## BaSrSi in F-43m
r2SCAN+rVV10 results
magnetic moment per atom: 0.00 Bohr magnetons per atom

## cubic WAgO3 in Pm-3m
DFT (r2SCAN) results
transparency bandwidth above the lowest plasmon energy: 0.66 eV
hyperbolic bandwidth: 0.00 eV
chroma C*: 70
CIE L*: 64
CIE a*: 38
colour coordinate b*: 58

## orthorhombic TlHfO5As in Pna21, temperature: 300
Boltzmann equation in r2SCAN results
mean phonon Γ/ω (r2SCAN, 300 K): 5.5 %
wave-like tunneling fraction of the lattice thermal conductivity at 300 K calculated with r2SCAN: 63 %

## rhombohedral Sn2PSe(10-17) surface in R-3m
DFT (r2SCAN) results
surface formation energy: 0.29 J m-2

## Cs4Cd3Te7 in Cm
r2SCAN+rVV10 results
elastic shear modulus: 5 GPa
elastic modulus: 14 GPa

## TlPbTa3TeO10F2 in P212121
Boltzmann equation in r2SCAN results
wave-like tunneling fraction of the lattice thermal conductivity at 300 K calculated with r2SCAN: 80 %
r2SCAN Boltzmann-transport lattice thermal conductivity anisotropy (highest/lowest direction) at 300 K: 1.15
lowest directional κ_L at 300 K (r2SCAN, phonon BTE): 0.65 W/(m·K)
mean phonon Γ/ω (r2SCAN, 300 K): 5.8 %
average κ_L at 300 K (BTE, r2SCAN): 0.69 W/(m·K)

## orthorhombic LiSiAsTe in Pca21
DFT (r2SCAN) results
ρ_calc: 3.92 g/cc
energy relative to the most stable decomposition products: 46 meV atom⁻¹
atomisation energy per atom: 3.33 eV/atom

## cubic BiBa3N6 in Pm-3
DFT (r2SCAN) results
current spin polarisation (positive for majority spin): 0.00 %
minimum plasma frequency over all directions: 0.89 eV
largest principal plasma frequency: 0.89 eV
resistivity scaling figure of merit ρ_0 × λ: 89.4 10⁻¹⁶ Ω m²
minimum ρλ over the transport axes: 89.4 10⁻¹⁶ Ω m²
(ρλ)_max (worst axis): 89.4 10⁻¹⁶ Ω m²

## δ′-NbN in P63/mmc, (10-10) surface
DFT (r2SCAN) results
WF: 3.66 eV
lab value: NbN (phase not stated): work function = 3.92 eV

## tetragonal Sn2HfO4 in P42/mbc
hybrid DFT (HSE06) results
calculated lowest direct bandgap: 2.57 eV

## tetragonal W2Nb(105) surface in I4/mmm
DFT (r2SCAN) results
WF: 4.23 eV

## hexagonal Au3GdO6 in P63mc
DFT (r2SCAN) results
mean atomic volume: 14.4 Å3/atom

## tetragonal lithium telluride in P4/nmm
DFT (r2SCAN) results
ρ_calc: 3.62 g/cc
energy relative to the most stable decomposition products: 64 meV atom⁻¹
atomisation energy per atom: 2.94 eV/atom
lab value: Li2Te (Fm-3m): cohesive energy = 2.97 eV per atom (heats of formation); Li2Te (fluorite, Fm-3m): density = 3.39 g/cm³ (X-ray)

## rhombohedral GeSi3 in R-3m
DFT (r2SCAN) results
compression modulus: 91 GPa

## hexagonal Ga3Mg7 in P63mc
DFT (r2SCAN) results
elastic shear modulus: 17 GPa
elastic modulus: 46 GPa

## cubic Rh3HfB in Pm-3m
DFT (r2SCAN) results
elastic shear modulus: 111 GPa
elastic modulus: 289 GPa

## La2GeS in I41/amd, (001) surface
DFT (r2SCAN) results
WF: 3.23 eV

## rhombohedral GeAs4 in R-3m
r2SCAN, from the Fermi surface results
average Drude plasma frequency calculated with r2SCAN: 10.82 eV

## rhombohedral Ge4Te3Se in R3m
r2SCAN+rVV10 results
mean atomic volume: 26.1 Å3/atom

## monoclinic SnSi7N10 in P21/m
DFT (r2SCAN) results
compression modulus: 127 GPa

## tetragonal LaVO4 in I41/amd
DFT (r2SCAN) results
elastic shear modulus: 35 GPa
elastic modulus: 95 GPa

## cubic W3Sb in Pm-3n
r2SCAN+rVV10 results
E_form: 0.51 eV/atom

## monoclinic AlYSi2O4N2 in C2/c, temperature: 300
Boltzmann equation in r2SCAN results
average lattice thermal conductivity at 300 K (r2SCAN): 10.9 W/(m·K)
lowest directional κ_L at 300 K (r2SCAN, phonon BTE): 9.57 W/(m·K)
r2SCAN Boltzmann-transport lattice thermal conductivity anisotropy (highest/lowest direction) at 300 K: 1.41
mean relative phonon linewidth at 300 K (BTE, r2SCAN): 1.17 %
off-diagonal share of the lattice thermal conductivity at 300 K from r2SCAN Boltzmann transport: 5.15 %

## monoclinic SnTi2Ca2O8 in C2/m
r2SCAN+rVV10 results
compression modulus: 136 GPa

## SrCuBS4 in I4/mcm
hybrid DFT (HSE06) results
calculated lowest direct bandgap: 1.01 eV

## tetragonal ReW in P42/mmc
DFT (r2SCAN) results
compression modulus: 349 GPa

## monoclinic AlNOF4 in P21
HSE06+D3 results
magnetic moment per atom: 0.00 Bohr magnetons per atom

## Na2NiBeGa4As3 in R3m
DFT (r2SCAN) results
mean atomic volume: 19.3 Å3/atom

## tetragonal beryllium chloride in I-42d
Boltzmann equation in r2SCAN+rVV10 results
off-diagonal share of the lattice thermal conductivity at 300 K from r2SCAN Boltzmann transport: 3.00 %
κ_lat anisotropy (most conductive over least conductive direction) at T = 300 K in r2SCAN with a dispersion correction: 1.3
lowest directional κ_L at 300 K (r2SCAN, phonon BTE): 4.53 W/(m·K)
mean fractional phonon linewidth ⟨Γ/ω⟩ at T = 300 K from vdW-corrected r²SCAN: 1.3 %
average κ_L at 300 K (BTE, r2SCAN): 5.05 W/(m·K)

## orthorhombic BeSiO3 in Ibam
DFT (r2SCAN) results
compression modulus: 92 GPa

## trigonal WSnCaO6 in P312
hybrid DFT (HSE06) results
calculated lowest direct bandgap: 4.28 eV

## ThCr2Si2-type Pd2SrSb2
r2SCAN+rVV10 results
E_form: -0.81 eV/atom